WC-type NbN (11$\bar{2}$0), 7.3 Å film; SevenNet-0 (machine-learned potential); surface energy: 2.15 J m⁻²
hcp Hf (10$\bar{1}$0), 21.9 Å film; WC (remark: doubtful: it includes the strain energy of another functional's geometry); surface energy: 2.01 J m⁻²
W2Mo [Cmmm], (010) surface, 9.5 Å film; PET-MAD-S 1.6 (machine-learned potential); surface energy: 3.85 J m⁻²
wurtzite BP (10$\bar{1}$0) [No. 186], 16.5 Å film; GGA-PBEsol; surface energy: 1.67 J m⁻²
Nb2WMo2 [C2/m], (100) surface, 13.0 Å film; PET-MAD-S 1.6 (machine-learned potential); surface energy: 2.69 J m⁻²
SbPO4 [P21/m], (010) surface, 18.2 Å film; r²SCAN (remark: doubtful: it includes the strain energy of another functional's geometry); surface energy: 0.16 J m⁻²
RhCo4 [I4/m], (110) surface, 11.9 Å film; PET-OMat-S (machine-learned potential); surface energy: 2.54 J m⁻²
As1 Ga3 Sb2 (010) [No. 44], 6.3 Å film; GGA-PBEsol; surface energy: 0.62 J m⁻²